First-principles data

We ran r2SCAN, of the electrons alone on FSeY (Cmcm) and found that its double refraction is 0.391 and its optical index n is 2.277. We ran r2SCAN, of the electrons alone, at long wavelengths on BiInTe3 (R-3m) and found that its double refraction is 0.474 and its optical index n is 4.474. When O5Ta2 (Cmmm) is calculated with r2SCAN, of the electrons alone, at long wavelengths, the double refraction is 0.357 and the optical index n is 2.209. Measurements on O5Ta2 (phase not stated) find a refractive index of 2.24 (single crystal, at 514.5 nm). We ran HSE06, of the electrons alone, at long wavelengths on C4K2N4Pt (P21/c) and found that its double refraction is 0.202 and its optical index n is 1.515. When NaTaTe4Tl2 (I-42m) is calculated with r2SCAN, of the electrons alone, the double refraction is 0.324 and the optical index n is 2.958. We ran r2SCAN, of the electrons alone, at long wavelengths on BiIS (Pnma) and found that its double refraction is 0.493 and its optical index n is 2.725. When CdSnTe4Tl2 (I-42m) is calculated with r2SCAN, of the electrons alone, at long wavelengths, the double refraction is 0.161 and the optical index n is 3.426. We ran r2SCAN, of the electrons alone, at long wavelengths on Cl3N3Ti (Cm) and found that its double refraction is 0.259 and its optical index n is 1.994.